Simulation summary

initially bare Ge(100), with buckled dimers (p(2×2)), then modified (added Cl: 1.6 per nm²), recoil ejection of Cl from the surface, kick along the outward normal to the Cl atom, which has 1 Cl-Ge bond to the surface and is outermost, 1.28 nm² cell at 0 K | r2SCAN molecular dynamics (remark: this method missed its lab check on differences between elements' cohesive energies) | threshold recoil energy 3.92 eV | ratio of the threshold recoil energy to the frozen-atom removal energy 1.08
Fe diffusion in the Cu bulk | r2SCAN (remark: this method missed its lab check) | activation energy including any defect formation 1.94 eV
GaF3(01-12) at its fivefold site, reaction Ga* + 3 F* + 2 THF(g) → Ga vacancy + GaF3(THF)2(g) at a top Ga atom (originally bonded to 5 F), 2.01 nm² cell | RPBE//r2SCAN+rVV10 (remark: not checked against measurements) | overall reaction energy per atom removed 1.17 eV
orthorhombic Hf0.5Zr0.5O2(100) on amorphous SiO2, O atom (bonded to 1 H at 0.96 Å and 1 Si at 1.65 Å with an angle of 115°; bonded to the added H; 1.3 Å into the amorphous SiO2 from the interface) at interstitial H (charge +1; 2.1 Å into the amorphous SiO2 from the interface) in a stack | HSE06 (remark: one small model of the interface; the alloy is an ordered stand-in) | intrinsic-atomic-orbital (IAO) charge of O (ground state) -0.85 e
hydroxylated monoclinic HfO2(-111), with 2.3 terminal OH and 2.3 bridging OH per nm², gain peak (mostly the O-H stretch of hydrogen-bonded OH bonded to two Hf; the higher in wavenumber of 2 such) in the infrared difference spectrum (after less before, reacting groups only, field normal to the surface, 20 cm-1 line width) of the step O-H* + O-Hf(OH)3* → (O)2Hf(OH)2* + H2O (earlier: HfCl4 binds at O-H and loses Cl as HCl, then H2O replaces the grafted group's Cl with OH, releasing HCl (three times)), 1.3 nm² cell | r2SCAN+rVV10 (remark: not checked against measurements; the product may have lower forms) | infrared intensity gained (per cell, as that of one line of the same height) 12 km/mol
a-InGaZnO (In:Ga:Zn = 5:1:6), In atom (bonded to 6 O; to 5 O without the defect; 3.69 Å from the defect) at an O vacancy with one H 3.2 Å away (charge -1; as H on metal; the missing O was bonded to 1 In, 1 Ga and 1 Zn; the metals nearest to the vacant site are In at 1.7 Å, In at 2.0 Å, In at 2.3 Å, Zn at 2.3 Å and Zn at 3.7 Å) | HSE06 on r2SCAN geometries (remark: such values missed their lab check, which had only other elements; a learned potential made the glass; the structure isn't a minimum in HSE06; metals trap two of the electrons, and in HSE06 such forms are almost never as stable as charge +1) | quadrupole coupling C_Q of ¹¹⁵In -150 MHz
near-interface Ga dangling bond backed by three As, HfO<sub>2</sub> on GaAs(110), 1.0 Å into the GaAs from interface 2, the lower (110) face of GaAs against HfO2, total charge 0, reaction: Ga• + HCl → Ga-Cl + H | r2SCAN (remark: one path at one site in one model; the released atom ends up bonded, not free; not checked against measurements) | forward barrier 0.18 eV | reverse barrier 1.26 eV | reaction energy (final less initial state) -1.08 eV
single hafnium atom on the (110) face of tungsten | r2SCAN+rVV10 | distance to the nearest W atom (at the easiest hop's saddle) 2.58 Å | height above the clean surface's outermost atom (at the easiest hop's saddle) 2.10 Å | Bader charge (at the easiest hop's saddle) 0.81 e | magnitude of its Hirshfeld spin moment (at the easiest hop's saddle) 0.00 μB
initially bare Si(100), with buckled dimers (p(2×2)), after adding 10.2 Cl per nm², one impact of a neutral 25 eV Kr atom, incident along the normal, on a line that passes 1.55 Å from Cl 0.7 Å below the top and 1.81 Å from Cl 1.9 Å below the top, slab at 0 K | r2SCAN molecular dynamics (remark: not checked against measurements; one trajectory, not a mean) | kinetic energy of the reflected Kr 2.03 eV | share of its energy that the reflected Kr keeps 8.1 % | exit angle of the reflected Kr (from the normal) 14 degrees | scattering angle of the reflected Kr (from its incident direction) 166 degrees
TiAl<sub>3</sub> [I4/mmm, no. 139], S<sub>i</sub>, most stable site, S next to 2 Ti and 4 Al, S taken from S2 gas | RPBE on rescaled r2SCAN geometries (remark: not checked against measurements) | solution energy (without zero-point energy) 1.52 eV | solution energy (with zero-point energy from r2SCAN) 1.57 eV
alpha-Al<sub>2</sub>O<sub>3</sub>, Rh<sub>Al</sub>, neutral | PBEsol (partly with r2SCAN force constants) + T-matrix (remark: not checked against measurements) | lowest resonant phonon-scattering frequency (sharp or broad, from the scattering phase shifts) 8.6 THz
indium zinc oxide (amorphous, 2 In per 1 Zn), O atom (bonded to 4 In; 3.21 Å from the defect) at interstitial H (charge +1; as a hydroxyl; nearest metals Zn at 2.5 Å, In at 2.6 Å, In at 2.7 Å, In at 3.1 Å and Zn at 3.1 Å) | r2SCAN (remark: not checked against measurements; a learned potential made the glass; includes a lasting rearrangement of the glass; without the cell's charged background, about 0.2 eV higher per unit of positive charge; with the core hole its sign may differ) | initial-state O 1s binding-energy shift (relative to its element's mean in the defect-free film) 0.13 eV | initial-state O 1s binding-energy shift (relative to the same atom without the defect) -0.07 eV
Pb diffusion along the Σ11 (113)[1-10] symmetric tilt grain boundary in fcc Rh | PBEsol (remark: the same calculation in r2SCAN missed its lab check) | migration barrier of the pair of substitutional Pb and a vacancy on Rh sites (along [1-10]) 1.87 eV | migration barrier of the pair of substitutional Pb and a vacancy on Rh sites (along [33-2]) 2.61 eV
zinc-blende GaP [F-43m], Si on Ga's site next to a vacancy of P, charge +1, spin 1/2, about Cs symmetry, nucleus: Ga with 3 P at 2.38 to 2.44 Å, 3.65 Å from the atom with the most spin, mean of 2 alike | r2SCAN on HSE06 geometries (remark: this charge is never the stable one) | net spin on the atom (in its Voronoi cell) 0.086 electrons
the gas-phase ligand exchange HfH2F2 + SiH4 → HfH3F + SiH3F | r2SCAN-D4//ωB97X-D3(BJ) (remark: not checked against measurements; the saddle lies below the separated products) | activation enthalpy at 298 K (from separated reactants, singlet path) 94.1 kJ/mol
amorphous In-Ga-Zn oxide (In:Ga:Zn = 1:2:1), Zn atom (bonded to 3 O; to 4 O without the defect; 1.91 Å from the defect) at an O vacancy (charge 0; the missing O was bonded to 1 In, 1 Ga and 1 Zn; nearest metals Ga at 1.7 Å, In at 1.8 Å, Zn at 1.9 Å, Ga at 3.7 Å and In at 4.0 Å) | r2SCAN (remark: such values missed their lab check; a learned potential made the glass) | quadrupole coupling C_Q of ⁶⁷Zn -36.2 MHz | field-gradient asymmetry η 0.86
interstitial C near the interface of amorphous Al2O3 on amorphous InGaZn4O7, 2.0 Å into the amorphous Al2O3 from interface 2, bonded to 1 Al + 2 O at charge +2, bonded to 2 Al + 1 O at charge 0 | HSE06 (remark: one site in one model) | net spin moment (charge state +1) 1 μB | length of the C atom's shortest bond, to O (charge state +1) 1.216 Å | intrinsic atomic orbital (IAO) charge of the C atom (charge state +1) 0.10 e | largest Hirshfeld spin of one atom, on C (charge state +1) 0.59 μB
4H-SiC, B<sub>C</sub>-Sc<sub>Si</sub>, in its lowest form at each charge | HSE06 (remark: not checked against measurements) | lowest principal value of the elastic dipole (positive if it expands the crystal) (charge 0) 11.2 eV | middle principal value of the elastic dipole (positive if it expands the crystal) (charge 0) 17.6 eV | highest principal value of the elastic dipole (positive if it expands the crystal) (charge 0) 21.5 eV
bare Pt(111) surface, ordered monolayer of the carboxylic acid C8H8O2 (R-COOH → RCOO* + ½ H2, R = benzyl), 4.28 molecules per nm², 2 per cell | rev-vdW-DF2 (remark: this kind of calculation missed its lab check; such changes were mostly too negative) | change in work function on coating -1.75 eV
amorphous InGaZnO4 with 6.9 OH per nm², C atom (in C3H7AlO; bonded to 3 H and C; one of 2 alike) of the adsorbed product of the step O-H* + O-AlMe(OiPr)* → (O)2Al(OiPr)* + CH4 (earlier: AlMe2(OiPr) monomer binds at O-H and loses Me as CH4), coverage 0.86 per nm² | r2SCAN ΔSCF on r2SCAN+rVV10 geometries (remark: not checked against measurements; one small patch, and a learned potential made the glass; the surface is metastable, as it has a lower form; the product may have lower forms) | core-level C 1s binding-energy shift (relative to C bonded to 3 H and C in gaseous AlMe2(OiPr)) -0.62 eV | initial-state part of the C 1s shift (relative to C bonded to 3 H and C in gaseous AlMe2(OiPr)) 0.26 eV | final-state (screening) part of the C 1s shift (relative to C bonded to 3 H and C in gaseous AlMe2(OiPr)) -0.88 eV
gas-phase abstraction Ti(N(CH3)2)2Cl2 + CH3 → Ti(CH3NCH2)(N(CH3)2)Cl2 + CH4 | transition-state theory with Eckart tunneling on PBE0-D3(BJ)//ωB97X-D3(BJ) (remark: not checked against measurements) | log10 of the rate constant in cm³ molecule⁻¹ s⁻¹ (100 °C, high-pressure limit) -15.4 | log10 of the rate constant in cm³ molecule⁻¹ s⁻¹ (200 °C, high-pressure limit) -15.1 | log10 of the rate constant in cm³ molecule⁻¹ s⁻¹ (300 °C, high-pressure limit) -14.8 | log10 of the rate constant in cm³ molecule⁻¹ s⁻¹ (400 °C, high-pressure limit) -14.5
gas-phase dissociative ionization e⁻ + MgCl(NEt2) → Mg(NEt2)⁺ (rearranged) + Cl + 2 e⁻ | CCSD(T)//ωB97X-D3(BJ) (remark: not checked against measurements) | thermochemical threshold energy at 0 K 11.47 eV
bare monoclinic ZrO2(-111), C atom (in C2F3O2; bonded to 3 F and C) of reacted CF3COOH (split into C2F3O2 (on Zr) and H (on O)), coverage 0.75 per nm² | r2SCAN on r2SCAN+rVV10 geometries (remark: other products may be lower) | Bader charge of C (ground state) 1.90 e | Bader charge of C (with the core hole, counting its charge) 0.94 e | adsorbate's gain of Bader electrons with the core hole (which overstates the charge transfer) 0.15
exit-channel complex of the gas-phase GaHF<sub>2</sub> + AlH<sub>3</sub> → GaH<sub>2</sub>F + AlH<sub>2</sub>F ligand exchange, singlet | PBE0-D3(BJ)//ωB97X-D3(BJ) (remark: not checked against measurements) | enthalpy at 298 K relative to the separated reactants -281.8 kJ/mol
Si<sub>2</sub>N<sub>2</sub>O [Cmc2<sub>1</sub>, no. 36], interstitial aluminum (Al<sub>i</sub>) diffusion, path: the lowest for long-range travel along one line, charge +3 | r2SCAN (remark: not checked against measurements) | lowest principal value of the saddle's elastic dipole less the ground state's orientation average (positive if it expands the crystal) 1.5 eV | middle principal value of the saddle's elastic dipole less the ground state's orientation average (positive if it expands the crystal) 13.0 eV | highest principal value of the saddle's elastic dipole less the ground state's orientation average (positive if it expands the crystal) 21.1 eV
antipolar orthorhombic Pbca ZrO<sub>2</sub> with a lanthanum cation fraction of 12.5% and a compensating oxygen-vacancy concentration of 3.12% of O sites, clamped to the polar phase's (001) plane at +2% biaxial strain, in its own lowest orientation, one quasi-random Zr28La4O62 cell | r2SCAN (remark: not checked against measurements) | shortest edge of the pseudocubic cell 5.080 Å | middle edge of the pseudocubic cell 5.253 Å | longest edge of the pseudocubic cell 5.401 Å
adsorbate-free TiN(100), ordered monolayer of the carboxylic acid C7H5F9O2 (R-COOH → RCOO* + ½ H2, R = 1H,1H,2H,2H-perfluorohexyl) | optB88-vdW on rev-vdW-DF2 geometries (remark: this kind of calculation missed its lab check) | packing density with the lowest energy per molecule (out of 2.8, 3.2 and 3.74) 3.74 molecules/nm²
pristine GaN(10-10), band of the antisymmetric Ga-N stretch of N bonded to three Ga and Hf (mixed with the symmetric Hf-N stretch of N bonded to three Ga and Hf; the highest in wavenumber of 3 such; one mode per cell) at the reacting site after the step Hf(NMe2)4 → Hf(NMe2)3* + NMe2*, 1.0 nm² cell | rev-vdW-DF2 (remark: the product may have lower forms) | mean length of the stretching bonds 1.944 Å
amorphous HfO<sub>2</sub> film on amorphous Al<sub>2</sub>O<sub>3</sub>, Hf atom (bonded to 6 O at 2.02 to 2.41 Å; 2.2 Å from the defect's centre; 3.6 Å into the amorphous HfO2 from the interface) at an O vacancy (charge 0; 5.1 Å into the amorphous HfO2 from the interface) in a stack | r2SCAN ΔSCF on HSE06 geometries (remark: atoms' shifts narrowly missed their lab check; one small model of the interface; the frozen core made Hf's shifts 21% too large in test molecules) | core-level Hf 4f binding-energy shift (relative to the mean line inside the amorphous HfO2 without the defect) -0.47 eV
molybdenite (MoS<sub>2</sub>) [P6<sub>3</sub>/mmc, no. 194], F<sub>S</sub>-O<sub>S</sub>, 2H polytype, at the measured lattice, charge -1, Cs symmetry, local vibrational mode: the 3rd highest of 4 | PBEsol (remark: may lie within the host's longitudinal optical band) | harmonic wavenumber 485 cm-1
HCl on the (001) face of Al/Cu-terminated η2-CuAl in the b < c < a setting | rev-vdW-DF2 | zero-point energy change on adsorption 0 eV | net Bader charge on the adsorbate -0.17 e | work function change on adsorption (one adsorbate per 1.23 nm²) 0.00 eV | highest harmonic wavenumber of the adsorbate 1973 cm-1
Ga impurity at the bcc-Mo Σ13(510)[001] STGB, one solute atom per 0.76 nm² | r2SCAN (remark: not checked against measurements) | free-surface segregation energy from a substitutional site in bulk Mo (negative if bound) (solute at its most stable site on either fracture surface) -1.84 eV